[GGA-PBEsol] 2H-moly disulfide, oxygen–tantalum defect pair (OS–TaMo), 2H, expt. lattice constants, q = -1, Cs defect symmetry: O-Ta bond distance at the defect site = 2.059 Å